First-principles data

When the reaction Ga-O-H* + SiH(NMe2)3 → Ga-O-SiH(NMe2)2* + HNMe2 (next cycle's ligand exchange; following O-H* + GaMe3 → O-GaMe2* + CH4 and then O-GaMe2* + H2O → O-GaMe(OH)* + CH4 and then O-GaMe(OH)* + H2O → O-Ga(OH)2* + CH4; the grafted Ga is bonded to one O and one OH of the surface) on α-cristobalite SiO2(101) with 4.9 single silanols per nm² (1.63 nm² cell) is calculated with HSE06-D3(BJ)//r2SCAN+rVV10 with a ωB97M-V cluster correction (remark: r2SCAN+rVV10 missed its lab check on barriers; a barrierless path may exist; a higher saddle may lie on the way; a lower path may exist; the starting surface has a lower form), the intrinsic activation energy (adsorbed state to transition state) is 0.95 eV and the ETS relative to the separated reactants is -0.37 eV.